Simulation summary

HfSnTe4 (I-4), +2.4% biaxial strain in the (001) plane, other dimensions held
functional: PBEsol
remark: doubtful: the gap is so narrow that the bands may be inverted
orientationally averaged effective hole mass (harmonic average): 0.584 m_0

beta-tridymite SiO2 (P63/mmc, no. 194), [0001]–[1-100] shear strain: +2.25%
functional: PBE
remark: doubtful
orientationally averaged effective hole mass (harmonic average): 1.501 m_0

PbSi4C5 (I-4)
functional: PBE+D3(BJ)
orientationally averaged effective hole mass (harmonic average): 0.493 m_0

orthorhombic SnGeHf2O8 (Cmm2, no. 35)
functional: optB88-vdW
orientationally averaged effective hole mass (harmonic average): 1.942 m_0